DFT results

formula, symmetry, system, functional, result
GaAl2As3, Pmn21, "(100) surface, 12.1 Å film", HISS, electron affinity (EA) 4.03 eV
AuAg4, I4/mmm, "(001) facet, 10.3 Å slab", GGA-PBEsol, γ_surf 1.12 J m⁻²
K2Se5, C2/m, -, HSE, unit cell dimension a 10.62 angstrom; length of lattice vector b 8.397 angstrom; c-axis lattice parameter 5.137 angstrom; density 3.776 g cm⁻³; mean nearest-neighbour distance 2.684 angstrom; cell angle beta (conventional cell) 114.7 degrees
TaNi2Te3, P2_1/m, -, r²SCAN+D3(BJ), formation energy from the elements -0.38 eV/atom